[HSE12s] Y5PtAu4 (P4/mmm): DOS within ~0.2 eV of E_F = 0.491 states/eV per atom
[HSE06] Ca5SbP2 (Fmmm), S dopant on a P site, 1 in 8: substitution energy = -1.2 eV
[HSE06] Cu2MoSe4 (I-42m), atomically thin sheet, 1 layer (remark: doubtful: it includes the strain energy of another functional's geometry): E_form = -0.4 eV atom⁻¹
[MACE-MPA-0 (machine-learned potential)] NaAgBi2W4O16 (Cm): maximum zone-centre vibrational frequency of the computational cell = 855.9 cm^-1, alloy formation enthalpy from the C2/m parent compounds AgBiW2O8 and NaBiW2O8 = -0.127 meV per atom
[r²SCAN] V4Fe3Co (P4/mmm), neutral vanadium-on-Co antisite, 32-atom cell (remark: doubtful): DOS within ~0.4 eV of E_F = 0.901 states/eV per atom, spin polarisation near the Fermi level = 31.78 %, M_tot per cell = 14.66 μB, maximum local spin moment = 2.364 μB
[r²SCAN] BaY2O2 (I4/mmm), (1 0 0) surface plane, 7.9 Å film: DOS within ~0.2 eV of E_F = 0.746 states/eV per atom
[HSE03] BaAuZnIn (R3m): DOS within ~0.4 eV of E_F = 0.593 states/eV per atom
[MS1] MgSnN2 (Pna21), (1 0 0) surface plane, 14.8 Å film (remark: doubtful: it includes the strain energy of another functional's geometry): specific surface energy = 1.7 J m⁻²
[TM] YbCuAl2 (C2/m), neutral Al-on-Yb antisite (20-fold site), 36-atom cell: DOS within ~0.4 eV of E_F = 0.402 states/eV per atom
[PET-OMat-S (machine-learned potential)] Y2ZrIr3 (P63/mmc): second-order elastic constant C44 = 31.56 GPa, Poisson's ratio ν_H in the Hill approximation = 0.336, polycrystalline P-wave velocity = 4.366 km s⁻¹, transverse elastic wave velocity in the polycrystal = 2.169 km s⁻¹, Debye characteristic temperature from elastic data = 268.8 K
[HISS] LaSeO3F (P21/m), (0 0 1) surface plane, 20.1 Å film: valence band maximum below the vacuum level = 6.5 eV
[TM] GaAl5 (P-3m1), neutral Ga vacancy, 24-atom cell: DOS within ~0.4 eV of E_F = 0.399 states/eV per atom
[rVV10] VO3 (C2/m), F dopant on an O site (site 4 of 6), 1 in 24: substitution energy = -0.5 eV
[r²SCAN] Cr3Mn4 (I4/mmm): average volume per atom = 11 Å³/atom
[HSE06] Ti3TaRu4 (P4/mmm), (1 1 0) surface plane, 6.5 Å film: calculated E_gap = 0.0 eV
[r²SCAN+D3(BJ)-ATM] Fr2TaOCl5 (I4mm), (1 0 0) surface plane, 10.6 Å film: valence band maximum below the vacuum level = 6.9 eV
[PBEsol] Sr2PtIn6 (P-3m1) (remark: without LO-TO splitting): highest phonon wavenumber at q = 0 (without LO–TO splitting) = 158 cm^-1
[vdW-DF3-opt2] La4GeSb, (001) film, about 9 Å thick (on the ordered crystal's own axes): vacuum work function = 3.7 eV
[PBEsol] Pd5Sn (Cmmm): minimum optical phonon frequency ω_min at the Γ point (imaginary modes negative) = 116.7 cm^-1
[BEEF-vdW] MnIrSi2 (C2/m): DOS within ~0.4 eV of E_F = 0.320 states/eV per atom
[OFR2] Mg2ZnNiO4 (Cmmm) (remark: not the ground state): average volume per atom = 9 Å³/atom
[HSE06] Ta6Ru5Rh (C2/m), (100) surface, 12.5 Å film: DOS within ~0.2 eV of E_F = 0.623 states/eV per atom
[r²SCAN] BaMgAgGa (R3m): calculated E_gap = 0.0 eV
[r²SCAN+SOC] In3GaN2As2 (Amm2), neutral As-site vacancy, 32-atom cell, from the pure elements (remark: doubtful: it includes the strain energy of another functional's geometry): formation enthalpy = 0.7 eV
[PBEsol] WCrMn4 (F-43m), Ni dopant on a Cr site, 1 in 4: DOS within ~0.4 eV of E_F = 1.251 states/eV per atom
[PBEsol] HfFe4Ge6 (I-42m): average volume per atom = 14 Å³/atom
[SCAN0] Li2TlAsSe3S (Cm): calculated E_gap = 2.8 eV
[HSE12s] CoPt3 (R-3m): DOS within ~0.2 eV of E_F = 0.447 states/eV per atom, spin polarisation near the Fermi level = -0.27 %, maximum local spin moment = 2.489 μB [lab value: CoPt3 (L1_2 ordered, Pm-3m): ordered moment = 1.64 μB (for Co, bulk, chemically ordered, polarized neutron scattering)]
[PET-OMAD-S (machine-learned potential)] TaRu3 (C2/m), neutral Ru vacancy (site 3 of 3), 32-atom cell, Ta-rich: formation enthalpy = 2.4 eV
[optB88-vdW] Li4SrAs2 (R-3m), Si dopant on an As site, 1 in 14 (remark: doubtful): M_tot per cell = 0.115 μB, maximum local spin moment = 0.015 μB
[r²SCAN] PtSbTe (P213), (0 0 1) surface plane, 13.1 Å film: specific surface energy = 0.4 J m⁻²
[r²SCAN] Fe4Co3PtNi2 (Amm2): DOS within ~0.4 eV of E_F = 0.761 states/eV per atom, spin polarisation near the Fermi level = -64.43 %, maximum local spin moment = 2.985 μB